Simulation summary

Formula  Symmetry  Case  Method  Remark  Result
H transfer to the surface (SiH₃N(CH₃)₂* → SiH₂N(CH₃)₂* + H*) on the Si-terminated Mo₃Si(110) slab with a preadsorbed O layer of 16.3 atoms nm⁻²  -  1.35 nm² surface supercell  rev-vdW-DF2  the surface itself rearranges; counts from the reactant's rearranged layer; the top may be too high, as its layer is in a higher form than the reactant's; the search may have missed a lower arrangement of the layer; may include a further rebuilding of the surface  Si-H bond length in the transition state (breaking bond) 1.92 angstrom; absolute value of the transition-state imaginary frequency, frozen slab 564 cm⁻¹; Bader charge on the adsorbate in the transition state (net) -0.39 e; ZPE correction to the forward barrier -0.13 eV
pristine (111) facet of Al  -  ordered monolayer of the phosphonic acid C11H23O3P (R-PO(OH)2 → RPO3H* + ½ H2, R = undec-10-enyl)  r2SCAN+rVV10 on rev-vdW-DF2 geometries  not checked against measurements; a thicker slab binds a little more weakly; a small difference, which magnifies errors  incremental reaction energy per added molecule (3.63 → 4.15 nm⁻², negative if exothermic) -3.0 eV; incremental reaction energy per added molecule (4.15 → 4.84 nm⁻², negative if exothermic) -3.4 eV
(101) surface of α-cristobalite SiO₂ with OCH₃ at a coverage of 4.9 nm⁻²  -  Al atom (in CH3AlCl; bonded to C and Cl, and to 2 O of the surface) of reacted AlMe2Cl (split into CH3AlCl (on O) and C2H6 (with CH3 from the slab, with no bond to the surface)), adsorbed at an areal density of 0.61/nm²  PBEsol ΔSCF on r2SCAN+rVV10 geometries  not checked against measurements; other products may be lower  ΔBE(Al 2p3/2) vs. Al bonded to 2 C and Cl in AlMe2Cl(g) -1.78 eV
hexagonal La₂O₃  -  point defect Co_La, charge -2, spin 1, about C1 symmetry, nucleus: La with 7 O at 2.38 to 2.76 Å, 4.78 Å from the atom with the most spin  DD-PBE0 on HSE06 geometries  hardly checked against measurements for such a metal; the isotropic part lacks core polarization  ¹³⁹La Fermi contact hyperfine coupling 4.79 MHz; axial component T of the ¹³⁹La A-tensor (A∥ = a_iso + 2T) 0.73 MHz
hydroxylated bixbyite Y₂O₃(111) (3.1 bridging OH nm⁻²) after exchange of 1.0 OH nm⁻² for Br  -  surface unit cell of 1.94 nm²  r2SCAN+rVV10  -  change in the vacuum level from the unmodified surface, with potentials aligned deep in the slab 0.78 eV
one added water molecule (whole or as two hydroxyls) in amorphous In-Ga oxide (In:Ga = 2:1)  -  Fermi level at the conduction band minimum, against water vapour  r2SCAN  a learned potential made the glass; not checked against measurements, and a related check on crystals missed; without dispersion  site-to-site standard deviation of the formation energy at void-adjacent sites for the dissociated form (two OH), q = 0 0.37 eV; formation-energy standard deviation over sites beside voids, charge 0, non-dissociated molecule 0.53 eV
amorphous In-Ga-Zn-O (In:Ga:Zn = 1:3:6)  -  O atom (bonded to 2 Ga and 1 Zn; 2.94 Å from the defect) at interstitial H (charge +1; as a hydroxyl; nearest metals Ga at 2.4 Å, Zn at 2.6 Å, Zn at 2.6 Å, Ga at 2.8 Å and Zn at 3.1 Å)  HSE06 on r2SCAN geometries  such values missed their lab check; a learned potential made the glass  NQCC C_Q for ¹⁷O 4.45 MHz
sapphire (Al₂O₃)  -  C_O-C_O associate, most stable geometry for each charge state  HSE06  the supercell may bias an open shell's anisotropy; not checked against measurements  lowest principal elastic dipole moment at charge +1 and E_F = E_v (positive sign: defect expands the lattice) 5.6 eV; elastic dipole P_mid (intermediate eigenvalue, positive for outward expansion of the crystal), charge +1, E_F = VBM 14.0 eV; P_1 in the +1 charge state for E_F = E_v (elastic dipole principal values ordered P_1 ≥ P_2 ≥ P_3, positive for dilatation of the crystal) 28.3 eV
the reaction SiHOC(CF3)(CHC(CF3)(O))* → hfac* + SiH* on Rh(100)  -  hfac: hexafluoroacetylacetonate  r2SCAN+rVV10//rev-vdW-DF2  the same calculation in rev-vdW-DF2 missed its lab check  energy barrier for the surface reaction from the adsorbed initial state 0.42 eV
amorphous In-Ga-Zn-O (In:Ga:Zn = 1:4:1)  -  Ga atom (bonded to 6 O; 3.61 Å from the defect) at interstitial H (charge -1; as a hydroxyl; nearest metals Ga at 2.5 Å, Ga at 2.6 Å, In at 2.8 Å, Ga at 2.8 Å and Ga at 3.6 Å)  LAK on r2SCAN geometries  such values missed their lab check; a learned potential made the glass; metals trap two of the electrons, and in HSE06 such forms are almost never as stable as charge +1  C_Q(⁷¹Ga) -23.0 MHz
orthorhombic HfSi₂  Cmcm  Oᵢ-V_Si associate, Si vacancy at Wyckoff 4c, nearest Si neighbor at 2.58 Å  r2SCAN  not checked against measurements  E_f − E_f,min for O sites, Hf-rich limit bounded by zero native defect formation energy 0.81 eV; E_f − E_f,min for O sites, Si-rich limit bounded by zero native defect formation energy 1.38 eV; relative formation energy of O (most stable site = 0) at chemical potentials midway between the two limits 0.81 eV
Si  -  Al_Si-In_Si associate, M_tot = 0 μ_B at q = 0, M_tot = 1 μ_B at q = -1  DD-r2SCAN  -  generalised configuration coordinate offset ΔQ between the 0 and -1 charge states 1.79 amu^½ Å; largest atomic displacement between the 0 and -1 charge states 0.15 angstrom
zinc-blende SiC  -  C_Si-N_C associate, 3C polytype, charge 0, spin 1/2, about C3v symmetry, nucleus: C with 1 C at 1.56 Å and 3 Si at 1.91 to 1.94 Å, 1.56 Å from the atom with the most spin, mean of 3 alike  HSE06  -  smallest-magnitude principal value of the ¹³C hyperfine tensor -12.9 MHz; intermediate-magnitude principal value of the ¹³C hyperfine tensor -15.0 MHz; A(¹³C) principal value (largest in magnitude) -16.5 MHz; core polarisation term of the ¹³C isotropic HFCC 1.50 MHz
decomposition of surface-bound HCOOH to surface-bound COOH and H on Mo(321) with 2.7 coadsorbed CH₂CHCH₂ per nm²  -  1.11 nm² surface supercell  r2SCAN+rVV10//rev-vdW-DF2  the same calculation in rev-vdW-DF2 missed its lab check on clean surfaces' barriers; the barrier may be too high, as the path starts above the reactants' lowest state  energy barrier for the surface reaction from the adsorbed initial state 0.64 eV; transition-state energy relative to the separately adsorbed products 1.21 eV; change in transition-state energy from the clean surface, with both energies relative to the gas 0.52 eV
Ge  -  Sb_Ge-V_Ge associate, at the measured lattice, charge -1, spin 1, about C3v symmetry, nucleus: Ge with 3 Ge at 2.48 to 2.50 Å, with the most spin, mean of 3 alike  HSE06  the ground state is unsure; probably depends on the cell's size; the isotropic part lacks core polarization  isotropic hyperfine coupling A_iso of the ⁷³Ge nucleus -85.8 MHz; anisotropic ⁷³Ge hyperfine coupling constant b (A∥ = a + 2b) -5.03 MHz
HfZrO4  Pc  C on O's site next to Sr on Hf's site, polar orthorhombic phase, Hf and Zr in alternate (001) planes, charge +1, spin 1/2, on the O site with 2 Hf and 2 Zr at a mean 2.19 Å, about C1 symmetry, nucleus: O with 1 C at 1.38 Å, 2 Hf at 2.14 to 2.56 Å and 1 Zr at 2.31 Å, 1.38 Å from the atom with the most spin  DD-PBE0 on HSE06 geometries  this charge is never the stable one  isotropic part of the ¹⁷O hyperfine tensor -8.01 MHz; ¹⁷O anisotropic HFCC A_aniso (A∥ = A_iso + 2A_aniso) -15.3 MHz; nuclear quadrupole coupling constant of ¹⁷O -6.71 MHz; atomic spin population (Voronoi partitioning) 0.091 electrons